{"compound": "M'-erbium tantalate", "method": "r2SCAN", "electron density of states mass [m_e]": 3.3, "effective density of conduction states at 300 K [per cm³]": 1.5e+20, "distance to the next conduction band [eV]": 0.12, "hole mass [m_e]": 2.3, "hole density of states mass [m_e]": 2.4, "effective density of valence states at 300 K [per cm³]": 9.1e+19}
{"compound": "NaCa2YBr8", "space_group": "P2/m, monoclinic", "method": "r2SCAN+rVV10", "electron density of states mass [m_e]": 4.4, "effective density of conduction states at 300 K [per cm³]": 2.3e+20, "distance to the next conduction band [eV]": 0.00, "hole mass [m_e]": 5.6, "hole density of states mass [m_e]": 6.8, "effective density of valence states at 300 K [per cm³]": 4.5e+20}
{"compound": "Rb2CaThS4", "space_group": "P2/m, monoclinic", "method": "r2SCAN+rVV10", "electron density of states mass [m_e]": 0.94, "effective density of conduction states at 300 K [per cm³]": 2.3e+19, "distance to the next conduction band [eV]": 0.96, "hole mass [m_e]": 1.5, "hole density of states mass [m_e]": 1.6, "effective density of valence states at 300 K [per cm³]": 5e+19}
{"compound": "SrAg(HF2)F4", "space_group": "P-1, triclinic", "method": "r2SCAN", "electron density of states mass [m_e]": 15, "effective density of conduction states at 300 K [per cm³]": 1.5e+21, "distance to the next conduction band [eV]": 4.86, "hole mass [m_e]": 8.4, "hole density of states mass [m_e]": 15, "effective density of valence states at 300 K [per cm³]": 1.4e+21}
{"compound": "half-Heusler magnesium silver antimonide", "method": "r2SCAN", "electron density of states mass [m_e]": 1.3, "effective density of conduction states at 300 K [per cm³]": 3.8e+19, "distance to the next conduction band [eV]": 0.43, "hole mass [m_e]": 0.28, "hole density of states mass [m_e]": 1.1, "effective density of valence states at 300 K [per cm³]": 2.9e+19}
{"compound": "NaAgGeF6", "space_group": "P-31c, trigonal", "method": "r2SCAN", "electron density of states mass [m_e]": 0.56, "effective density of conduction states at 300 K [per cm³]": 1.1e+19, "distance to the next conduction band [eV]": 1.58, "hole mass [m_e]": 7.0, "hole density of states mass [m_e]": 22, "effective density of valence states at 300 K [per cm³]": 2.6e+21}
{"compound": "BaGdAuSe3", "space_group": "Cmcm, orthorhombic", "method": "r2SCAN+rVV10", "electron density of states mass [m_e]": 1.4, "effective density of conduction states at 300 K [per cm³]": 4.3e+19, "distance to the next conduction band of its spin [eV]": 0.01, "hole mass [m_e]": 0.62, "hole density of states mass [m_e]": 0.71, "effective density of valence states at 300 K [per cm³]": 1.5e+19}
{"compound": "U(PO4)Cl", "space_group": "Cmcm", "method": "r2SCAN+U", "electron density of states mass [m_e]": 6.7, "effective density of conduction states at 300 K [per cm³]": 4.4e+20, "distance to the next conduction band of its spin [eV]": 0.00, "distance to the conduction bottom of the other spin [eV]": 0.96, "hole mass [m_e]": 7.3, "hole density of states mass [m_e]": 7.0}
{"compound": "CuI2Br4", "space_group": "P1, triclinic", "method": "r2SCAN+rVV10", "electron density of states mass [m_e]": 2.6, "effective density of conduction states at 300 K [per cm³]": 1.1e+20, "distance to the next conduction band of its spin [eV]": 0.59, "hole mass [m_e]": 0.45, "hole density of states mass [m_e]": 1.4, "effective density of valence states at 300 K [per cm³]": 4e+19}
{"compound": "Na2CeSc2Se6", "space_group": "C2/m, monoclinic", "method": "r2SCAN+rVV10", "electron density of states mass [m_e]": 35, "effective density of conduction states at 300 K [per cm³]": 5.3e+21, "distance to the next conduction band [eV]": 0.15, "hole mass [m_e]": 1.1, "hole density of states mass [m_e]": 2.0, "effective density of valence states at 300 K [per cm³]": 7.3e+19}
{"compound": "Na2SeO4", "space_group": "Cmcm", "method": "r2SCAN", "electron density of states mass [m_e]": 0.55, "effective density of conduction states at 300 K [per cm³]": 1e+19, "distance to the next conduction band [eV]": 1.52, "hole mass [m_e]": 3.7, "hole density of states mass [m_e]": 3.8, "effective density of valence states at 300 K [per cm³]": 1.9e+20}
{"compound": "Rb2Sc2HfTe6", "space_group": "C2/m, monoclinic", "method": "r2SCAN+rVV10", "electron density of states mass [m_e]": 1.9, "effective density of conduction states at 300 K [per cm³]": 6.5e+19, "distance to the next conduction band [eV]": 0.10, "hole mass [m_e]": 0.38, "hole density of states mass [m_e]": 1.0, "effective density of valence states at 300 K [per cm³]": 2.6e+19}
{"compound": "Y(SH)S", "space_group": "P2_1/m, monoclinic", "method": "r2SCAN", "electron density of states mass [m_e]": 1.2, "effective density of conduction states at 300 K [per cm³]": 3.1e+19, "distance to the next conduction band [eV]": 0.88, "hole mass [m_e]": 0.77, "hole density of states mass [m_e]": 1.3, "effective density of valence states at 300 K [per cm³]": 3.7e+19}
{"compound": "OsSbTe", "space_group": "P2_1/c, monoclinic", "method": "r2SCAN", "electron density of states mass [m_e]": 1.4, "effective density of conduction states at 300 K [per cm³]": 4.1e+19, "distance to the next conduction band [eV]": 0.58, "hole mass [m_e]": 1.3, "hole density of states mass [m_e]": 2.4, "effective density of valence states at 300 K [per cm³]": 9.4e+19}
{"compound": "CsCu2Br2Cl", "space_group": "Cmcm", "method": "r2SCAN+rVV10", "electron density of states mass [m_e]": 0.38, "effective density of conduction states at 300 K [per cm³]": 5.8e+18, "distance to the next conduction band [eV]": 1.71, "hole mass [m_e]": 5.0, "hole density of states mass [m_e]": 4.2, "effective density of valence states at 300 K [per cm³]": 2.2e+20}
{"compound": "VRhAs", "space_group": "Pnma, orthorhombic", "method": "r2SCAN", "electron density of states mass [m_e]": 1.5, "effective density of conduction states at 300 K [per cm³]": 4.8e+19, "distance to the next conduction band of its spin [eV]": 0.08, "hole mass [m_e]": 0.87, "hole density of states mass [m_e]": 1.8, "effective density of valence states at 300 K [per cm³]": 5.9e+19}
{"compound": "RbK2CdH5", "space_group": "I4/mcm, tetragonal", "method": "r2SCAN", "electron density of states mass [m_e]": 1.6, "effective density of conduction states at 300 K [per cm³]": 5.1e+19, "distance to the next conduction band [eV]": 0.01, "hole mass [m_e]": 2.3, "hole density of states mass [m_e]": 2.4, "effective density of valence states at 300 K [per cm³]": 9.1e+19}
{"compound": "Er7C2NI12", "space_group": "P-1", "method": "r2SCAN+rVV10", "electron density of states mass [m_e]": 1.9, "effective density of conduction states at 300 K [per cm³]": 6.6e+19, "distance to the next conduction band [eV]": 0.14, "hole mass [m_e]": 8.6, "hole density of states mass [m_e]": 6.1, "effective density of valence states at 300 K [per cm³]": 3.8e+20}
{"compound": "TlGdMnSe3", "space_group": "Cmcm, orthorhombic", "method": "r2SCAN+rVV10", "electron density of states mass [m_e]": 6.0, "effective density of conduction states at 300 K [per cm³]": 3.7e+20, "distance to the next conduction band of its spin [eV]": 0.00, "hole mass [m_e]": 1.0, "hole density of states mass [m_e]": 1.9, "effective density of valence states at 300 K [per cm³]": 6.4e+19}
{"compound": "C15H12N2O4", "space_group": "P-1, triclinic", "method": "r2SCAN+rVV10", "electron density of states mass [m_e]": 12, "effective density of conduction states at 300 K [per cm³]": 1.1e+21, "distance to the next conduction band [eV]": 0.09, "hole mass [m_e]": 25, "hole density of states mass [m_e]": 9.3, "effective density of valence states at 300 K [per cm³]": 7.1e+20}
{"compound": "CuRhSiS4", "space_group": "Imma, orthorhombic", "method": "r2SCAN", "electron density of states mass [m_e]": 1.3, "effective density of conduction states at 300 K [per cm³]": 3.7e+19, "distance to the next conduction band [eV]": 0.00, "hole mass [m_e]": 1.2, "hole density of states mass [m_e]": 1.8, "effective density of valence states at 300 K [per cm³]": 6e+19}
{"compound": "Al8O5(BO4)(BO3)3", "space_group": "C2/m", "method": "r2SCAN", "electron density of states mass [m_e]": 0.61, "effective density of conduction states at 300 K [per cm³]": 1.2e+19, "distance to the next conduction band [eV]": 0.61, "hole mass [m_e]": 12, "hole density of states mass [m_e]": 9.2, "effective density of valence states at 300 K [per cm³]": 7e+20}
{"compound": "CsYGeSe3", "space_group": "P2_1/m, monoclinic", "method": "r2SCAN+rVV10", "electron density of states mass [m_e]": 1.4, "effective density of conduction states at 300 K [per cm³]": 4e+19, "distance to the next conduction band [eV]": 0.85, "hole mass [m_e]": 0.92, "hole density of states mass [m_e]": 2.5, "effective density of valence states at 300 K [per cm³]": 9.9e+19}
{"compound": "LiSbSeS", "space_group": "Cc, monoclinic", "method": "r2SCAN", "electron density of states mass [m_e]": 0.56, "effective density of conduction states at 300 K [per cm³]": 1e+19, "distance to the next conduction band [eV]": 0.23, "hole mass [m_e]": 0.15, "hole density of states mass [m_e]": 0.71, "effective density of valence states at 300 K [per cm³]": 1.5e+19}